PBEsol gives the (010) surface plane of W$_{2}$GeSi$_{3}$ in Amm2 (t$_{film}$ = 11.5 Å) (remark: doubtful: it includes the strain energy of another functional's geometry) an E$_{surf}$ of 2.40 J m-2.